First-principles data

Formula; Symmetry; Case; Functional; Remark; Result; experiment
PtTe (0001)/CoAl (111) interface; -; -; r2SCAN+rVV10; -; "work of separation 2.77 J/m²; shortest distance across 2.60 Å; contact potential 0.309 eV"; -
MgAl2Se4 (0001) on a RbLaO2 (0001) substrate; -; -; r2SCAN+rVV10 with HSE06 band edges; -; "valence offset (film less substrate) -1.51 eV; conduction offset (film less substrate) -4.29 eV"; -
Fm-3m SnTe(100) on I4/mmm Ba3In2O6(001); -; -; r2SCAN+rVV10; -; "work of separation 0.593 J/m²; shortest distance across 2.16 Å; interface dipole 1.83 eV"; -
ZrTe (10-11)/Zn2V2O7 (110); -; -; r2SCAN+rVV10 with HSE06 band edges; this method failed a lab check: a barrier's change between two metals on one substrate; "electron barrier 0.323 eV; hole barrier 3.13 eV"; -
LaCuOSe (100)/CuBSe2 (110) interface; -; -; r2SCAN+rVV10; -; "work of separation 0.405 J/m²; shortest distance across 2.46 Å; interface dipole -0.396 eV"; -
PdIn/ZnTe (001) Schottky contact; -; -; r2SCAN with HSE06 band edges; "this method failed a lab check: a barrier's change between two contacts on one III–V crystal; this method failed a lab check: a barrier's change between two nitrides or other such compounds on Si or Ge"; "electron barrier 1.27 eV; hole barrier 0.685 eV"; -
SrMg (110)/TiO2 (101) (I41/amd); -; -; r2SCAN+rVV10 with HSE06 band edges; this method failed a lab check: a barrier's change between two metals on one substrate; "electron barrier 0.0240 eV; hole barrier 3.57 eV"; -
monoclinic Al2O3 (100)/MgGeAs2 (100) interface; -; -; r2SCAN+rVV10; -; "work of separation 0.503 J/m²; shortest distance across 2.04 Å; interface dipole -0.654 eV"; -
orthorhombic perovskite BaTiO3 (100)/AlSb (100) interface; -; -; r2SCAN+rVV10; -; "work of separation 1.05 J/m²; shortest distance across 1.75 Å"; -
AlSb/AlAs0.25Sb0.75 on AlAs0.25Sb0.75(110); -; -; HSE06 + spin-orbit coupling; -; "electron barrier from the first layer into the second 0.0279 eV; hole barrier from the first layer into the second 0.247 eV; calculated first layer's gap 1.20 eV; calculated second layer's gap 1.48 eV"; -
CoSi2 (111)/BAs (110) interface; -; -; r2SCAN+rVV10; -; "shortest distance across 2.02 Å; interface dipole 0.180 eV"; -
interface of AgNbO3 with BiGa0.5Sc0.5O3, coherently strained to (001)-oriented BiGa0.5Sc0.5O3; -; -; a dielectric-dependent hybrid + spin-orbit coupling; -; "hole barrier from the first layer into the second -0.0135 eV; calculated first layer's gap 2.27 eV; calculated second layer's gap 3.28 eV"; -
P42/mnm TaO2(100) on Pnma ScAlO3(100); -; -; r2SCAN+rVV10 with HSE06 band edges; this method failed a lab check: a barrier's change between two metals on one substrate; "electron barrier 2.20 eV; hole barrier 4.34 eV"; -
Ba2MgWO6 (111)/MoSe2 (0001) interface; -; -; r2SCAN+rVV10; -; "work of separation 0.457 J/m²; shortest distance across 3.04 Å; interface dipole -0.326 eV"; -
Al on CdSe(10-10); -; -; r2SCAN with HSE06 band edges; "this method failed a lab check: a barrier's change between two contacts on one III–V crystal; this method failed a lab check: a barrier's change between two nitrides or other such compounds on Si or Ge"; "electron barrier 0.0449 eV; hole barrier 1.37 eV"; Al on CdSe: Schottky barrier for electrons = 0.36 eV (n-type)
Fm-3m Al(110) on F-43m GaAs(110); -; -; r2SCAN+rVV10 with HSE06 band edges; this method failed a lab check: a barrier's change between two metals on one substrate; "electron barrier 0.898 eV; hole barrier 0.407 eV"; Al on GaAs: Schottky barrier for electrons = 0.8 eV (n-type, Nd about 1e15 cm-3), Schottky barrier for holes = 0.62 eV
tetragonal TiCuGeAs; P4/nmm, no. 129; -; r2SCAN; -; magnetic moment 0.00 μB/atom; -
Al (111)/SrMg2Sb2 (0001) interface, lattice match 2; -; -; r2SCAN+rVV10; this method failed a lab check: work of separation; work of separation 0.787 J/m²; -
interface of Hg0.4375Zn0.0625Cd0.5Te with In0.5Al0.5Sb, coherently strained to (110)-oriented Zn0.0625Cd0.9375Te; -; -; HSE06 + spin-orbit coupling; this method failed a lab check: barrier for electrons; electron barrier from the first layer into the second 0.299 eV; -
tetragonal GdPt2Si2; P4/nmm, no. 129; partner: sapphire(0001), face: (1 0 0); a learned potential, on a structure that it relaxed and DFT didn't; -; "work of adhesion to sapphire(0001) by a learned potential, on a structure that it relaxed and DFT didn't 1.34 J/m²; wetting ratio with sapphire(0001) by a learned potential, on a structure that it relaxed and DFT didn't 0.40; energy of the interface with sapphire(0001) by a learned potential, on a structure that it relaxed and DFT didn't 2.30 J/m²"; -
Pnma Co2Si(101) on P63/mmc SrCuAs(11-20); -; -; r2SCAN+rVV10 with HSE06 band edges; this method failed a lab check: a barrier's change between two metals on one substrate; "electron barrier 0.339 eV; hole barrier 0.186 eV"; -
vertical WSSe/ZrS2 heterostructure of monolayers; -; -; r2SCAN+rVV10; -; "binding energy 15.9 meV/Å²; spacing 3.42 Å; interface dipole -0.122 eV"; -
MnSe (100)/CdZnTe2 (100) [zincblende (110)] interface; -; -; r2SCAN+rVV10; -; "work of separation 0.299 J/m²; shortest distance across 2.94 Å; interface dipole -0.126 eV"; -
interface of In0.1875Al0.125Ga0.6875As with In0.75Al0.1875Ga0.0625As, coherently strained to (001)-oriented InP; -; -; HSE06 + spin-orbit coupling; -; "electron barrier from the first layer into the second -0.135 eV; hole barrier from the first layer into the second 0.0810 eV; calculated first layer's gap 0.819 eV; calculated second layer's gap 0.765 eV"; -
R-3m Bi2Se3(0001) on Pm-3m BaSnO3(100); -; -; r2SCAN+rVV10; -; "work of separation 0.399 J/m²; shortest distance across 2.96 Å; interface dipole -0.356 eV"; -
NaI (100)/InGaO3 (10-12) interface; -; -; r2SCAN+rVV10; -; "work of separation 0.581 J/m²; shortest distance across 2.19 Å; interface dipole -1.65 eV"; -
Sc/InP (110) Schottky contact; -; -; r2SCAN; -; interface energy -3.32 J/m²; -
TlBiS2 (10-14)/RbAu (110) interface; -; -; r2SCAN+rVV10; -; "work of separation 0.591 J/m²; shortest distance across 2.92 Å; interface dipole 1.02 eV"; -
Cmcm SnSe(010) on P4mm BaTiO3(110), fit 2; -; -; r2SCAN+rVV10 with HSE06 band edges; -; "valence offset (film less substrate) 3.17 eV; conduction offset (film less substrate) 0.377 eV"; -
HfW2 (110)/BeSe (110) interface; -; -; r2SCAN+rVV10; this method failed a lab check: work of separation; work of separation 2.15 J/m²; -
MoSe2 on GaTe; -; -; HSE06 with r2SCAN's spin-orbit shift; -; "calculated lower sheet's gap 2.11 eV; calculated upper sheet's gap 1.79 eV"; -
rhombohedral Hf2NiGa3; R-3m, no. 166; -; r2SCAN; -; "density 11.00 g/cm³; energy above competing phases 68 meV/atom; cohesive energy 4.84 eV/atom; states at Fermi level 0.28 per eV per atom"; -